Simulation summary

FePdS2 in P-6m2, no. 187 (-2% strain applied along the [0001] axis) was studied in PBEsol+DMFT, where its largest persistent d-electron local moment in the paramagnet equals 0.543 μ_B, its maximum equal-time d-shell moment equals 1.759 μ_B and its ratio of the quasiparticle effective mass to the band mass equals 1.520.
Au2Co2TeO6 in C2/m, no. 12 (keeping the Ag2Co2TeO6 lattice) was studied in PBEsol+DMFT, where its largest persistent d-electron local moment in the paramagnet equals 2.872 μ_B and its maximum equal-time d-shell moment equals 2.898 μ_B.
Within PBEsol+DMFT, BeMnS2 in I-42d, no. 122 (pressure: 3 GPa) is found to have a largest persistent d-electron local moment in the paramagnet of 4.744 μ_B and a maximum equal-time d-shell moment of 4.771 μ_B.
BaVAs2O8 in C2/m (at 10 GPa) was studied in PBEsol+DMFT, where its largest persistent d-electron local moment in the paramagnet equals 0.982 μ_B and its maximum equal-time d-shell moment equals 1.526 μ_B.
Within PBEsol+DMFT, AgMn2GaTe4 in I-42m, no. 121 (keeping the AgCd2GaTe4 lattice) is found to have a largest persistent d-electron local moment in the paramagnet of 4.368 μ_B and a maximum equal-time d-shell moment of 4.418 μ_B.
Within PBEsol+DMFT, FePt3Ni3 in R3m, no. 160 is found to have a largest persistent d-electron local moment in the paramagnet of 2.566 μ_B and a maximum equal-time d-shell moment of 2.806 μ_B.
Within PBEsol+DMFT, MnCo2Pt8 in C2/m, no. 12 (keeping the MnCo2Ni8 lattice) is found to have a largest persistent d-electron local moment in the paramagnet of 1.643 μ_B, a maximum equal-time d-shell moment of 2.460 μ_B and a ratio of the quasiparticle effective mass to the band mass of 1.736.
CoPd in R-3m (at 12 GPa) was studied in PBEsol+DMFT, where its largest persistent d-electron local moment in the paramagnet equals 1.789 μ_B and its maximum equal-time d-shell moment equals 1.930 μ_B.
L12 TiPt3 in Pm-3m, no. 221 (-3% strain applied along the [110] axis) was studied in PBEsol+DMFT, where its largest persistent d-electron local moment in the paramagnet equals 0.108 μ_B, its maximum equal-time d-shell moment equals 1.555 μ_B and its ratio of the quasiparticle effective mass to the band mass equals 1.081.
MnCo5Tl6 in Cmmm, no. 65 (biaxial ε∥ = -1%, (001) plane) was studied in PBEsol+DMFT, where its largest persistent d-electron local moment in the paramagnet equals 3.382 μ_B and its maximum equal-time d-shell moment equals 3.540 μ_B.
Within PBEsol+DMFT, LiNbO3-type ZnTiO3 in R3c, no. 161 (shear strain of +1.5% between the [0001] and [1-100] directions) is found to have a largest persistent d-electron local moment in the paramagnet of 0.014 μ_B and a maximum equal-time d-shell moment of 1.169 μ_B.
Within PBEsol+DMFT, TaMnPd6 in P4/mmm, no. 123 is found to have a largest persistent d-electron local moment in the paramagnet of 4.120 μ_B and a maximum equal-time d-shell moment of 4.190 μ_B.